Simulation summary

r2SCAN+rVV10 predicts that a substrate-free HfO2 film 6 cation layers thick, cut parallel to the (001) plane of the monoclinic P21/c crystal (-1.5% equibiaxial strain, adsorbate-free) (remark: not checked against measurements) has an average nearest-neighbour bond length in cation plane 1 counted inwards from the surface (mean of upper and lower faces) of 2.044 Å, an average nearest-neighbour bond length in cation plane 2 counted inwards from the surface (mean of upper and lower faces) of 2.101 Å and an average nearest-neighbour bond length in cation plane 3 counted inwards from the surface (mean of upper and lower faces) of 2.108 Å.